Simulation summary

Formula  System  Method  Distance from Ba to its nearest bonded neighbour at the lowest-energy domain-wall site [Å]  Bader charge of Ba at its most stable site at the domain wall [e]  Shortest bond length of Ba in the energetically favoured domain [Å]  Bader charge on Ba in the energetically favoured domain [e]
Ba substituting for Al at the 180° domain wall on (10-10) in wurtzite AlN  zigzag inversion domain boundary (IDB*), charge state q = -1, one defect per 93 Å² of wall  r2SCAN+rVV10  2.39  1.26  2.38  1.26